Computed values

With r2SCAN+rVV10, we obtain for Ti4PtS10 [C2/m, monoclinic] a shortest bond length from Ti to its first coordination sphere of 2.411 Å and a longest Ti bond length in the first coordination shell of 2.434 Å.